| compound | symmetry | system | functional | remark | result |
|---|---|---|---|---|---|
| Ni3AuSb8 | R-3, No. 148 | - | r2SCAN+rVV10 | - | mean atomic volume 21.3 Å^3/atom |
| BaMoW2Se3 | P21/m, No. 11 | - | DFT-LDA | - | electronic DOS in a window of about ±0.4 eV centered on the Fermi energy 0.435 states/eV per atom |
| Rb2CuTaS4 | Fddd | neutral S vacancy, 32-atom cell, from the pure elements | r²SCAN | - | defect formation enthalpy ΔHf 3.79 eV |
| Pt3ZrTeSe7 | P3m1, No. 156 | neutral Te-on-Se antisite defect (Te_Se) (site 6 of 7), 36-atom host supercell | rVV10 | - | electronic DOS in a window of about ±0.4 eV centered on the Fermi energy 0.328 states/eV per atom |
| InGaSSe | Cm, No. 8 | 2D slab, 3 monolayers | r2SCAN+D3(BJ) | - | mh* (harmonic average over directions) 1.544 m_0 |
| Pt3Ag | I4/mmm, No. 139 | Mg substituting for Ag (Mg_Ag), 1 of 8 replaced | HSE | - | electronic DOS in a window of about ±0.4 eV centered on the Fermi energy 0.750 states/eV per atom |
| KMgAgSe2 | Cmme, No. 67 | neutral Ag-on-Mg antisite defect (Ag_Mg), 30-atom host supercell | HSE | - | calculated maximum gap around the Fermi energy 2.507 eV; calculated electronic gap between occupied and empty levels 0.000 eV |
| Be8Hf3Zr | Fmmm, No. 69 | - | PET-OMAD-S (machine-learned potential) | - | polycrystalline shear wave velocity 3.319 km/s; ΘD (elastic) 464.6 K |
| In2Al3N5 | C2, No. 5 | Mg substituting for Al (Mg_Al) (site 1 of 2), 1 of 9 replaced | r²SCAN | - | total magnetic moment per cell 1 μ_B; largest atomic spin magnetic moment 0.169 μ_B |
| LaGaSe2 | Pm, No. 6 | - | HSE | - | lattice parameter a 4.212 Å; lattice parameter b 4.261 Å; c 5.869 Å; β (conventional cell) 109.9 ° |
| Zr3Mn3Ge2Si | P-62m, No. 189 | (10-10) surface, 11.3 Å thick layer | GGA-PBEsol | - | average nearest-neighbor distance ⟨dNN⟩ 2.543 Å; z_max − z_min of the slab's atomic positions 10.02 Å; min. internuclear distance 2.381 Å |
| ZnSiAs2 | Ama2, No. 40 | - | SevenNet-l3i5 (machine-learned potential) | - | mean atomic volume 22.5 Å^3/atom |
| HfZr3STe7 | P3m1 | neutral Zr vacancy (site 2 of 3), 48-atom cell, from the pure elements | HSE06+D3(BJ) | doubtful: it includes the strain energy of another functional's geometry | defect formation enthalpy ΔHf 6.23 eV |
| AlP3 | R-3m | - | HSE12 | - | electronic DOS in a window of about ±0.2 eV centered on the Fermi energy 0.016 states/eV per atom |
| ScPd6PbGe | P-6 | - | r²SCAN | - | bulk modulus B 134 GPa |
| VNi3 | Pmmn | - | PET-OMat-S (machine-learned potential) | - | GH 89.01 GPa; isotropic Young's modulus in the Voigt–Reuss–Hill (VRH) scheme 233.1 GPa; ν_VRH 0.309; longitudinal sound velocity vl (polycrystalline) 6.180 km/s; polycrystalline shear wave velocity 3.246 km/s; ΘD (elastic) 483.7 K |
| MgMo4Ir5 | P4/mmm, No. 123 | (1 1 0) surface, 7.8 Å thick layer | r²SCAN | doubtful | electronic DOS in a window of about ±0.2 eV centered on the Fermi energy 0.847 states/eV per atom |
| InGa4As5 | I-4m2, No. 119 | (1 0 0) surface, 8.1 Å thick layer | GGA-PBEsol | - | conduction band minimum below the vacuum level 4.02 eV |
| Ba2ZrMoO6 | I4/mmm, No. 139 | neutral O vacancy (V_O), 30-atom host supercell | r²SCAN | doubtful | total magnetic moment per cell 7.999 μ_B |
| NiAuSn3 | P21/c, No. 14 | (1 0 0) surface, 13.1 Å thick layer | DFT-LDA | doubtful | electronic DOS in a window of about ±0.2 eV centered on the Fermi energy 0.448 states/eV per atom |
| Zr2AuAg | P4/mmm, No. 123 | neutral C interstitial (C_i), 32-atom host supercell | r²SCAN | - | largest atomic shift in the host crystal 0.190 Å |
| Mg5Y | P4/mmm, No. 123 | (1 0 1) surface, 16.7 Å thick layer | r2SCAN+D3(BJ) | doubtful | electronic DOS in a window of about ±0.2 eV centered on the Fermi energy 0.658 states/eV per atom |
| Y2CuGa | Fm-3m, No. 225 | (1 1 0) surface, 12.3 Å thick layer | optB88-vdW | - | work function 3.71 eV |
| CuIn6Sb2 | P-62m | (10-10) surface, 13.6 Å film | DFT-LDA | - | electronic DOS in a window of about ±0.2 eV centered on the Fermi energy 0.462 states/eV per atom |